Calculated properties

Within HSE, a 2D sheet of InSe is found to have an ionization energy of 5.8 eV. Within GGA-PBE, a 2D sheet of SnGeS2 (+1.5% uniaxial strain in its plane, at right angles to a shortest lattice vector) is found to have an ionization energy of 4.8 eV. Within LDA, a sheet of WO2 is found to have an ionization energy of 6.7 eV. Within PBE+D3(BJ), a 2D sheet of In8Te2Se5S is found to have an ionization energy of 5.8 eV.